Computed values

clean Si(001)-(2×1) surface, band of the P-H stretch of PH2 bonded to Si (2 modes per cell) at the reacting site after the step PH3(g) → PH2* + H* (at the two atoms of one dimer (bare Si and bare Ge)), 2.4 nm² per periodic cell by r²SCAN+rVV10 (remark: the product may have lower forms) => average length of the bonds undergoing the stretching vibration 1.425 Å, Cartesian harmonic force constant k coupling the two atoms along their bond 19.3 eV/Å²
hydroxylated α-cristobalite SiO2(101) (single silanols, 4.9 OH/nm²), band of the symmetric C-H stretch of CH2 bonded to C and N (the higher in wavenumber of 2 such; one mode per cell) at the reacting site after the step O-H* + Hf(NEtMe)4 → O-Hf(NEtMe)3* + HNEtMe, 1.6 nm² per periodic cell by r²SCAN+rVV10 (remark: the product may have lower forms) => average length of the bonds undergoing the stretching vibration 1.100 Å, Cartesian harmonic force constant k coupling the two atoms along their bond 27.8 eV/Å²